{"compound": "Cd₄TeSe₃", "space_group": "R3m", "method": "r2SCAN+rVV10", "atomic volume [Å3/atom]": 30}